DFT results

1. 4H-SiC (P63mc), Fe on Si's site, 4H polytype, charge +2, spin 1, on the hexagonal site of Si, about C3v symmetry, nucleus: C with 4 Si at 1.88 to 1.90 Å, 4.74 Å from the atom with the most spin, mean of 6 alike: r2SCAN on HSE06 geometries (remark: may be spin-contaminated; in a test radical the isotropic part was over 25% off the all-electron value) isotropic ¹³C hyperfine coupling a -0.28 MHz, axial ¹³C hyperfine coupling b (A∥ = a + 2b) -0.53 MHz
2. carbon (C) (Fd-3m), V_C–V_C pair, charge 0, spin 1, about C2 symmetry, nucleus: C with 4 C at 1.54 to 1.56 Å, 4.4 Å from the atom with the most spin, mean of 2 alike: HSE06 (remark: the ground state is unsure; may be spin-contaminated) isotropic ¹³C hyperfine coupling a -8.35 MHz, axial ¹³C hyperfine coupling b (A∥ = a + 2b) -1.41 MHz, net spin on the atom (in its Voronoi cell) -0.023 electrons, net s spin on the atom (in its PAW sphere) -0.003 electrons, net p spin on the atom (in its PAW sphere) -0.015 electrons